DFT results

NiCo2O4 (space group Fd-3m) / r2SCAN / magnetic moment 0.29 Bohr magnetons per atom; vs measured: saturation moment per atom = 0.214 μB (spinel, 0 K)
Mn3Fe3Sn2N2 (space group P-4m2), under biaxial strain of +0.8% in the (100) plane / PBE / magnetic moment 1.14 Bohr magnetons per atom
Fe5CoNi2B8 (space group Pm), uniaxially strained by +2% along [100] / PBEsol / magnetic moment 0.24 Bohr magnetons per atom
low-temperature orthorhombic La2NiO4 / PBE (remark: not the ground state) / magnetic moment 0.18 Bohr magnetons per atom
CrS (space group P6_3/mmc) / revTPSS / magnetic moment 0.00 Bohr magnetons per atom
Mn2CoNiSb2 (space group R3m), under 12 GPa / PW91 / magnetic moment 1.17 Bohr magnetons per atom
Ti2Zn3Sb4 (space group P-43m), at 1 GPa / PBE / magnetic moment 0.22 Bohr magnetons per atom
NiPd (space group R-3m), keeping the NiFe lattice / LDA / magnetic moment 0.40 Bohr magnetons per atom
CuAgCr2Ti2S8 (space group Imm2) / PBEsol / magnetic moment 0.43 Bohr magnetons per atom
YMn2Sb2 (space group P-3m1) / revPBE / magnetic moment 0.00 Bohr magnetons per atom
Y2MnVO6 (space group P21/c) / PBE+U / magnetic moment 0.60 Bohr magnetons per atom
Ta2Mo4Co7 (space group R3m) / PW91 / magnetic moment 0.09 Bohr magnetons per atom
Fe2PtCo (space group I4/mmm), keeping the Fe2PtPd lattice / PBEsol / magnetic moment 1.90 Bohr magnetons per atom
SrCaRu2O6 (space group I-42m) / HSE06+D3(BJ)-ATM / magnetic moment 0.40 Bohr magnetons per atom
La4Mn3O12 (space group R-3) / PBE+U / magnetic moment 0.47 Bohr magnetons per atom
FePtNi6 (space group P4/mmm), uniaxially strained by +0.75% along [001] / PBE / magnetic moment 0.86 Bohr magnetons per atom
Mn5FeGe2 (space group Amm2), under +4.5% shear between [100] and [010] / PBEsol / magnetic moment 1.15 Bohr magnetons per atom
Co (space group Im-3m) / LDA / magnetic moment 1.71 Bohr magnetons per atom; vs measured: saturation moment per atom = 1.41 μB (bcc)
HfMn6Sn4Ge2 (space group P6/mmm) / PBEsol / magnetic moment 0.95 Bohr magnetons per atom
Nd2VCrO6 (space group P4/mmm), under 4 GPa / PBE / magnetic moment 1.07 Bohr magnetons per atom
HfZr2MoO8 (space group P-4m2) / LDA / magnetic moment 0.00 Bohr magnetons per atom
FeGa2Se4 (space group P-42m) / PBEsol (remark: not the ground state) / magnetic moment 0.57 Bohr magnetons per atom
Sc2MnS4 (space group Fd-3m), uniaxially strained by +0.8% along [001] / PW91 / magnetic moment 0.71 Bohr magnetons per atom
Mn6IrNiN2 (space group Fm-3m) / PBE+rVV10L / magnetic moment 1.74 Bohr magnetons per atom